Simulation summary

crystal, symmetry, case, method, remark, result
SnSiGe2, P3m1, "ordered, space group P3m1, 33% unlike pairs", PBE, -, volume per atom 26 A^3/atom
SnBaTe2, R-3m, -, revPBE, doubtful, m_h* (harmonic average over directions) 0.354 m₀
Ti2SSe3, P-3m1, "ordered, space group P-3m1, 12% unlike pairs", vdW-DF-C09, -, volume per atom 20 A^3/atom
Al4PAs3, Pmm2, -, TPSS, doubtful: it includes the strain energy of another functional's geometry, E_f -0.5 eV atom⁻¹
Pt3TeSSe4, Cm, external pressure of 2 GPa, LDA, -, calculated band gap 0.0 eV
ZnHgS2, P3m1, biaxially strained by +1% in the (10-10) plane, PET-OMAD-S+D3(BJ) (machine-learned potential), -, volume per atom 22 A^3/atom
Sn3SeS5, -, freestanding sheet, HSE06@PBE, doubtful, electron affinity χ 4.8 eV
Ti2La3N3O4, I-4m2, external pressure of 4 GPa, LDA, -, m_h* (harmonic average over directions) 0.542 m₀
YScInN3, Cm, -, PET-OMat-S (machine-learned potential), -, E_f -1.1 eV atom⁻¹
GeSiO4, Cmmm, +2.25% shear deformation between [001] and [100], r²SCAN, -, strain energy 3.120 meV per atom; τ_shear 5.211 GPa
trimanganese tellurate (Mn3TeO6), R-3, biaxially strained by -2.25% in the (11-20) plane, mBJ, not the ground state, net magnetic moment μ 1.5 μB/atom
PbRuPAs, P3m1, -, PBEsol, -, volume per atom 23 A^3/atom
W3MoO12, Cm, +1.2% uniaxial strain along [100], r²SCAN, -, longest Mo bond length in the first coordination shell 1.776 Å; ⟨ε_⊥⟩ -0.429 %
AlNa5Se2S2, P21, -, PBEsol, -, m_h* (harmonic average over directions) 1.661 m₀
MgHgSe2, P63mc, -, PBE, -, density ρ 5.521 g/cm³; average distance from each atom to its closest neighbor 2.632 Å; cell parameter a 4.355 Å; lattice parameter c 14.02 Å; average of the 4 shortest interatomic distances from the Hg site 2.698 Å
Be3Na2S4, P-6m2, "(0001) plane strained biaxially by +2.4%, remaining dimensions unchanged", PBEsol, without LO-TO splitting, top zone-centre optical mode 683 cm-1